Formula & System & Method & Remark & Result \\
\hline
Si(100)-(2×1), with one H on each dimer atom & surface Si atom (bonded to 3 Si, and to Sb of the adsorbate; level with the adsorbate-free surface's top heavy atom) beside the adsorbed product of the step Si-H* + Sb(NMe2)3 → Si-Sb(NMe2)2* + HNMe2, coverage 0.85 per nm² & r²SCAN ΔSCF on r²SCAN+rVV10 geometries & its lab check passed, but had no case like this; the product may have lower forms; less sure, as electrons probably drifted into a level that the hole pulls down & Si 2p3/2 core-level binding energy (CLBE, from the surface's pre-adsorption vacuum level, aligned to one measured peak) 103.89 eV; E$_B$(Si 2p3/2) − E$_B$(substrate Si 2p3/2) 0.04 eV; final-state component of the Si 2p3/2 CLS (referenced to the substrate line) 0.02 eV \\
β-Si$_3$N$_4$ (10$\bar{1}$0) with surface densities of 4.5 nm⁻² for NH$_2$ and 4.5 nm⁻² for NH & Si atom (bonded to 4 Cl, and to 2 N of the surface) of intact adsorbed SiCl4, θ = 0.76 nm⁻² & HSE06 ΔSCF on r²SCAN+rVV10 geometries & its lab check passed, but had no case like this & Si 2p3/2 core-level binding energy (CLBE, from the surface's pre-adsorption vacuum level, aligned to one measured peak) 106.99 eV; E$_B$(Si 2p3/2) − E$_B$(substrate Si 2p3/2) 1.40 eV \\
AlN(0001) slab with three F adatoms per four first-layer Al atoms & Si atom (bonded to 3 C and Cl) of intact adsorbed SiMe3Cl, θ = 1.00 nm⁻² & PBEsol ΔSCF on r²SCAN+rVV10 geometries & its lab check passed, but had no case like this; the slab has an unscreened polarization field; the slab's own field lowers the top's lines by roughly 0.55 eV against the substrate's; at best metastable, as a reacted form is lower; a bond of the surface opens & Si 2p3/2 core-level binding energy (CLBE, from the surface's pre-adsorption vacuum level, aligned to one measured peak) 107.93 eV \\
clean NiSi(010) slab (Miller indices referred to the Pnma cell with b shortest) & surface Si atom (bonded to 6 Ni, and to Nb of the adsorbate; 1.5 Å below the adsorbate-free surface's top heavy atom) beside reacted NbCl5 (split into Cl3Nb (on Ni and Si), Cl (on Si) and Cl (on Ni and Si)), θ = 0.89 nm⁻² & r²SCAN ΔSCF on r²SCAN+rVV10 geometries & its lab check passed, but had no case like this; the thin slab distorts; the surface is metastable, as it has a lower form; other products may be lower & Si 2p3/2 BE (vs. E$_F$, one-point calibration to experiment) 99.28 eV; E$_B$(Si 2p3/2) − E$_B$(substrate Si 2p3/2) -0.28 eV; Si 2p3/2 CLS in the initial-state approximation, relative to the substrate peak -0.30 eV; final-state component of the Si 2p3/2 CLS (referenced to the substrate line) 0.02 eV \\
bare, unpassivated ($\bar{1}$11) surface of the monoclinic polymorph of HfO$_2$ & Si atom (bonded to 3 Cl and Si, and to O of the surface) of intact adsorbed Si2Cl6, θ = 0.76 nm⁻² & HSE06 ΔSCF on r²SCAN+rVV10 geometries & its lab check passed, but had no case like this; at best metastable, as a reacted form is lower & Si 2p3/2 core-level binding energy (CLBE, from the surface's pre-adsorption vacuum level, aligned to one measured peak) 107.66 eV \\
Ir(111), with a quarter layer of O in fcc hollows (2×2) & Si atom (in C4H11NSi; bonded to H and N, and to O and Ir of the surface) of reacted SiH3(NEt2) (split into C4H11NSi (on Ir and O), OH (with O from the slab, with no bond to the surface) and H (on Ir)), coverage 0.98 per nm² & PBEsol ΔSCF on r²SCAN+rVV10 geometries & its lab check passed, but had no case like this; other products may be lower & Si 2p3/2 BE (vs. E$_F$, one-point calibration to experiment) 100.19 eV \\
low-cristobalite SiO$_2$ (101) facet terminated by single silanols at 4.9/nm² & Si atom (in a molecule with no bond to the surface; bonded to 3 H and N) of intact adsorbed SiH3(NEt2), θ = 0.61 nm⁻² & r²SCAN ΔSCF on r²SCAN+rVV10 geometries & its lab check passed, but had no case like this & Si 2p3/2 core-level binding energy (CLBE, from the surface's pre-adsorption vacuum level, aligned to one measured peak) 106.82 eV; E$_B$(Si 2p3/2) − E$_B$(substrate Si 2p3/2) -1.82 eV; Si 2p3/2 CLS in the initial-state approximation, relative to the substrate peak -1.59 eV; final-state component of the Si 2p3/2 CLS (referenced to the substrate line) -0.23 eV \\
bare CoSi2(111), ending in a Si-Co-Si trilayer & surface Si atom (bonded to 3 Co and Si, and to N of the adsorbate; 0.1 Å above the adsorbate-free surface's top heavy atom) beside intact adsorbed Al(NMe2)3, coverage 0.91 per nm² & RPBE ΔSCF on r²SCAN+rVV10 geometries & its lab check passed, but had no case like this & Si 2p3/2 BE (vs. E$_F$, one-point calibration to experiment) 99.56 eV; E$_B$(Si 2p3/2) − E$_B$(substrate Si 2p3/2) 0.06 eV \\